DFT results

At the DFT-PBEsol level, WO3 (space group #14) shows a mean distance from W to its 6 nearest neighbours of 1.921 Å.